Formula  Symmetry  Theory  RPBE-calculated nitrogen adsorption energy ΔE_N* [eV]
(0 1 1) La2Pd2Al surface  Immm, No. 71  RPBE  -1.69